Simulation summary

| Crystal | Space group | Case | Method | Remark | Result |
|---|---|---|---|---|---|
| gas-phase reaction e + RuH$_{2}$(CO)$_{2}$ → RuH(CO)$_{2}$ + H⁺ + 2e | - | - | PBE0-D3(BJ)//ωB97X-D3(BJ) | not checked against measurements | thermochemical threshold energy at 0 K 16.45 eV |
| substrate-free ZrO$_{2}$ film 5 cation layers thick, cut parallel to the (111) plane of the monoclinic P21/c crystal | - | with 4 HF taken up on each face per 49 Å² cell | one-shot HSE06 on r²SCAN+rVV10 orbitals and geometries | not checked against measurements; sensitive to the arrangement of H; the k-mesh can miss a band edge | ionisation energy (mean of both faces) 8.59 eV; electron affinity (mean of both faces) 3.16 eV; calculated band gap (counting any surface states) 5.43 eV |
| a 3-atom Al cluster on Ag(111) | - | lowest flat-lying form | r²SCAN+rVV10 | - | shortest Al-Al distance within the cluster 2.70 Å; shortest distance to a surface Ag atom 2.62 Å; net Bader charge on the cluster 1.78 e; net Hirshfeld spin moment on the cluster 0.0 μB; adhesion energy against the free cluster frozen in this shape (positive if bound) 5.40 eV |
| SiH$_{3}$ on clean Mo(110) | - | coverage 0.89 per nm², intact | rev-vdW-DF2 | at best metastable, as a reacted form is lower in r2SCAN+rVV10 | shortest bond from adsorbate Si to surface Mo 2.54 Å |
| hydroxylated monoclinic HfO2(-111), with 2.3 terminal OH and 2.3 bridging OH per nm² | - | surface Hf atom (bonded to 6 O, and to I of the adsorbate; 1.6 Å below the adsorbate-free surface's top heavy atom) beside intact adsorbed EtI, coverage 0.76 per nm² | HSE06 ΔSCF on r²SCAN+rVV10 geometries | its lab check passed, but had no case like this; less sure for a transition metal in a compound | core-level Hf 4f7/2 binding-energy shift (relative to the substrate's own line) 0.25 eV |
| the gas-phase dissociative ionization e⁻ + Ir(NO) → Ir + NO⁺ + 2 e⁻ | - | - | ωB97M-V//ωB97X-D3(BJ) | not checked against measurements; unsure, as CCSD(T) disagrees; includes a large, rough spin-orbit shift | thermochemical threshold energy at 0 K 11.53 eV |
| Pd$_{2}$Al$_{3}$ | P-3m1, no. 164 | site-exchange disorder, long-range order parameter 0.75, where 1 is ordered and 0 random | r²SCAN on PBEsol geometries | - | density of states at the Fermi level 0.26 states/(eV atom); energy above the perfect crystal 0.143 eV/atom |
| NiAl (110) surface, bare before adsorption, with 1.1 × 10¹⁴ N atoms/cm² adsorbed | - | reaction 1/2 N2(g) → N(surface), 0.92 nm² cell | r²SCAN+rVV10 | this method missed its lab check | mean reaction energy (from zero up to this coverage) -0.53 eV |